Calculated properties

| crystal | space group | system | functional | remark | result |
|---|---|---|---|---|---|
| ordered ZnS0.5Se0.5 | P-4m2, #115 | - | PBEsol+D3(BJ) | - | volume per atom 20.7 A^3/atom |
| ZrZn2Al | P4/mmm | on the lattice of ZrZn2Ga | GGA-PBEsol | - | elastic constant C13 70.52 GPa; elastic constant C33 192.0 GPa; elastic constant C44 84.80 GPa; Voigt-Reuss-Hill Poisson ratio ν_VRH 0.230; longitudinal wave speed c_L in a polycrystal 5.827 km s⁻¹; polycrystalline transverse sound velocity 3.451 km s⁻¹ |
| ordered Sn0.5Ge0.5AlO3 | R3, #146 | +1.2% biaxial strain in the (0001) plane | MACE-MPA-0 (machine-learned potential) | - | volume per atom 10.8 A^3/atom |
| SrRu2SnO6 | P4/mmm, #123 | at 8 GPa | LDA | - | volume per atom 11.2 A^3/atom |
| Ba3Ti2SnO9 | Pmm2, #25 | +1.6% uniaxial strain along [100] | HSE | - | calculated energy gap 3.30 eV |
| KScHf2O6 | Amm2, #38 | - | MACE-MPA-0 (machine-learned potential) | - | lowest optical phonon frequency at Γ (imaginary shown as negative) 82.14 cm⁻¹ |
| Ge2Sn3S5Se5 | P3m1 | - | RPBE | doubtful: the gap is so narrow that the bands may be inverted | direction-averaged hole mass m_h (harmonic mean) 0.686 m₀ |
| ordered MgSe0.8Te0.2 | I-4m2, #119 | - | revPBE+D3(BJ) | - | volume per atom 27.1 A^3/atom |